Ni3Cu4Zn in C2/m
functional: r²SCAN
main component V_zz of the EFG tensor at Zn: -3.18 ×10²¹ V/m²
asymmetry parameter of the electric field gradient at Zn: 0.61
magnitude of the Zn quadrupole coupling constant: 9.38 MHz
highest zero-field quadrupole resonance frequency of the Zn nuclei: 2.65 MHz

rhombohedral FeSr3LiO6 in R-3c, rhombohedral
functional: r2SCAN+U
main component V_zz of the EFG tensor at Li: -0.129 ×10²¹ V/m²
asymmetry parameter of the electric field gradient at Li: 0.00
magnitude of the Li quadrupole coupling constant: 0.124 MHz
highest zero-field quadrupole resonance frequency of the Li nuclei: 0.062 MHz
main component V_zz of the EFG tensor at Sr: -7.16 ×10²¹ V/m²
asymmetry parameter of the electric field gradient at Sr: 0.71

tetragonal InNiPt2 in I4/mmm, tetragonal
functional: r²SCAN
main component V_zz of the EFG tensor at Ni: -10.2 ×10²¹ V/m²
asymmetry parameter of the electric field gradient at Ni: 0.13
magnitude of the Ni quadrupole coupling constant: 39.9 MHz
highest zero-field quadrupole resonance frequency of the Ni nuclei: 20.0 MHz
main component V_zz of the EFG tensor at In: -4.35 ×10²¹ V/m²
asymmetry parameter of the electric field gradient at In: 0.52

trigonal K2SnAs2O8 in P-3, trigonal
functional: r²SCAN
main component V_zz of the EFG tensor at As: -6.17 ×10²¹ V/m²
asymmetry parameter of the electric field gradient at As: 0.00
magnitude of the As quadrupole coupling constant: 46.4 MHz
highest zero-field quadrupole resonance frequency of the As nuclei: 23.2 MHz

monoclinic SrNaB5O9 in P21/c, monoclinic
functional: r²SCAN
main component V_zz of the EFG tensor at Na: 0.90 ×10²¹ V/m²
asymmetry parameter of the electric field gradient at Na: 0.36
magnitude of the Na quadrupole coupling constant: 2.27 MHz
highest zero-field quadrupole resonance frequency of the Na nuclei: 1.16 MHz
main component V_zz of the EFG tensor at Sr: 6.23 ×10²¹ V/m²
asymmetry parameter of the electric field gradient at Sr: 0.23

tetragonal Ru2MnMgC in P4/mmm, tetragonal
functional: r²SCAN
main component V_zz of the EFG tensor at C: 0.22 ×10²¹ V/m²
asymmetry parameter of the electric field gradient at C: 0.85

triclinic La[B(OH)4](SO4)·H2O in P-1, triclinic
functional: r2SCAN+rVV10
main component V_zz of the EFG tensor at La: -10.6 ×10²¹ V/m²
asymmetry parameter of the electric field gradient at La: 0.50
magnitude of the La quadrupole coupling constant: 53.0 MHz
highest zero-field quadrupole resonance frequency of the La nuclei: 11.1 MHz
main component V_zz of the EFG tensor at B: -0.25 ×10²¹ V/m²
asymmetry parameter of the electric field gradient at B: 0.16

MgZr2C in R-3m
functional: r²SCAN
main component V_zz of the EFG tensor at Mg: -1.84 ×10²¹ V/m²
asymmetry parameter of the electric field gradient at Mg: 0.00
magnitude of the Mg quadrupole coupling constant: 8.86 MHz
highest zero-field quadrupole resonance frequency of the Mg nuclei: 2.66 MHz
main component V_zz of the EFG tensor at Zr: 6.66 ×10²¹ V/m²
asymmetry parameter of the electric field gradient at Zr: 0.00

orthorhombic AuLa3O in Cmcm, orthorhombic
functional: r2SCAN+rVV10
main component V_zz of the EFG tensor at O: -0.21 ×10²¹ V/m²
asymmetry parameter of the electric field gradient at O: 0.91
magnitude of the O quadrupole coupling constant: 0.132 MHz
highest zero-field quadrupole resonance frequency of the O nuclei: 0.035 MHz

Tl2Te3 in C2/c
functional: r2SCAN+rVV10
main component V_zz of the EFG tensor at Tl: -7.87 ×10²¹ V/m²
asymmetry parameter of the electric field gradient at Tl: 0.78

orthorhombic Pt2Hf3Mg in Pmc21, orthorhombic
functional: r²SCAN
main component V_zz of the EFG tensor at Mg: 0.52 ×10²¹ V/m²
asymmetry parameter of the electric field gradient at Mg: 0.66
magnitude of the Mg quadrupole coupling constant: 2.50 MHz
highest zero-field quadrupole resonance frequency of the Mg nuclei: 0.699 MHz

rhombohedral AmRbPo2 in R-3m, rhombohedral
functional: r2SCAN+rVV10
main component V_zz of the EFG tensor at Rb: -2.60 ×10²¹ V/m²
asymmetry parameter of the electric field gradient at Rb: 0.00
magnitude of the Rb quadrupole coupling constant: 8.38 MHz
highest zero-field quadrupole resonance frequency of the Rb nuclei: 4.19 MHz
main component V_zz of the EFG tensor at Po: 3.66 ×10²¹ V/m²
asymmetry parameter of the electric field gradient at Po: 0.00